Computed values

compound, space group, case, method, result
ZrTi3O8, Pm, -1% uniaxial strain along [100], PBEsol, ΔE vs. the undeformed cell 0.230 meV/atom; longitudinal stress in uniaxial tension (+) or compression (−) -0.354 GPa
TiTaCu6, Pmm2, +3.6% shear strain between [100] and [001], PBEsol, average DOS within approximately ±0.2 eV of the Fermi level 0.484 states/eV per atom; ΔE vs. the undeformed cell 2.314 meV/atom; σ_shear 1.577 GPa
trigonal ordered CuIn0.5Al0.5Se2, #164, -, revPBE+D3(BJ), computed minimum direct energy gap 0.734 eV
ZnIn2Se4, I-4, -, PBEsol, E_f -0.57 eV/atom